Computed values

r2SCAN on HSE06 geometries run on c-silicon, substitutional Ti atom, charge -1, spin 1/2, about D2d symmetry, nucleus: Si with 4 Si at 2.36 Å, 6.66 Å from the atom with the most spin, mean of 8 alike (remark: sensitive to the k-mesh; rough, as it's sensitive to the k-mesh; the isotropic part lacks core polarization) finished: A_iso(²⁹Si) = -5.26 MHz, axial spin-dipolar term b of the ²⁹Si A-tensor (A∥ = a_iso + 2b) = -0.08 MHz